{"compound": "isolated Os adatom on the bare InP(110) surface", "method": "r2SCAN+rVV10", "remark": "a lower site may have been missed", "distance to the nearest P atom (at the easiest hop's saddle) [Å]": 2.16, "height above the clean surface's outermost atom (at the easiest hop's saddle) [Å]": 1.18, "Bader charge (at the easiest hop's saddle) [e]": -0.24, "magnitude of its Hirshfeld spin moment (at the easiest hop's saddle) [μB]": 1.83}